First-principles data

α-cristobalite SiO2(101) with 4.9 single silanols per nm², band of the skeletal bend at N bonded to two C and Si (mixed with the skeletal bend at Si bonded to two C, N and O; rock of CH3 bonded to C; one mode per cell) at the reacting site after the step O-H* + SiMe3(NEt2) → O-SiMe2(NEt2)* + CH4, 1.6 nm² cell by rev-vdW-DF2 (remark: such values missed their lab check in r2SCAN+rVV10; the product may have lower forms) => band position (harmonic approximation) 502 cm⁻¹